* tetragonal Al2 Ti1 W1 (space group I4/mmm, no. 139), (100) face: r²SCAN surface energy σ 2.06 J/m²
* orthorhombic Hf1 O10 Sn4 (space group Pmma, no. 51), (105) face: r²SCAN surface energy σ 1.47 J/m²